1. reaction Ru(Me-amd)2(CO)2* → Ru(Me-amd)(CO)2* + Me-amd* on Ru(0001) precovered with 5.0 H per nm², 1.59 nm² cell, Me-amd: N,N'-dimethylacetamidinate: rev-vdW-DF2 (remark: the search may have missed a lower arrangement of the layer; DFT didn't follow the whole path) d$_{TS}$(Ru-N), breaking bond 2.13 Å, ν$_{imag}$ of the transition state (magnitude, slab frozen) 84 cm-1, net Bader charge of the adsorbate at the transition state -0.90 e, ΔZPE‡ (forward) -0.04 eV
2. reaction Ru(Me-amd)2* → Ru(Me-amd)* + Me-amd* on Al-terminated RuAl(100), Me-amd: N,N'-dimethylacetamidinate: rev-vdW-DF2 (remark: the saddle has no imaginary mode on a rigid slab; the saddle is mainly another motion than the bond's breaking) d$_{TS}$(Ru-N), breaking bond 3.08 Å, net Bader charge of the adsorbate at the transition state -2.53 e, ΔZPE‡ (forward) -0.05 eV